formula & case & method & remark & change in ideal work of separation per segregant atom, Rice-Wang thermodynamic model, segregant remaining at its as-fractured site (negative if embrittling) [eV] \\
\hline
sigma-9 (221)[1-10] symmetric tilt grain boundary in bcc Mo containing N & one solute atom per 0.89 nm² & RPBE & only its sign in r2SCAN was checked against measurements & -0.10 \\